According to r2SCAN, SrCaTi2O6 (I-42m) (remark: doubtful) has a hole effective mass mh* harmonically averaged over directions of 1.766 m0.
At the TPSS level, B2NP (P-4m2) shows a hole effective mass mh* harmonically averaged over directions of 0.319 m0.
At the r2SCAN level, LiLaAg2P2 (#164) shows a hole effective mass mh* harmonically averaged over directions of 0.229 m0.
At the HISS level, Ga3Al2P4Sb (#44) (remark: doubtful) shows a hole effective mass mh* harmonically averaged over directions of 0.378 m0.